r²SCAN predicts that a (100) thin film of Co3Si (about 8 Å thick) (remark: doubtful) has a work function of 4.85 eV.